DFT results

Rh(CH2CHCH)(CO)2* → Rh(CO)2* + CH2CHCH* on Rh(211) was studied in rev-vdW-DF2, where its d(Rh–C) at the transition state for the bond being cleaved equals 2.55 Å, its magnitude of the imaginary frequency at the transition state in the rigid-slab approximation equals 90 cm-1, its net QTAIM charge on the adsorbate in the transition state equals -0.54 e and its zero-point energy contribution to the forward activation barrier equals -0.05 eV.

Within rev-vdW-DF2, the reaction Rh(C2H4)2(Cp)* → Rh(C2H4)2* + (Cp)* on Al/Rh-terminated RhAl(110) (remark: the saddle is mainly another motion than the bond's breaking) is found to have a d(Rh–C) at the transition state for the bond being cleaved of 2.13 Å, a magnitude of the imaginary frequency at the transition state in the rigid-slab approximation of 39 cm-1, a net QTAIM charge on the adsorbate in the transition state of -0.20 e and a zero-point energy contribution to the forward activation barrier of -0.11 eV.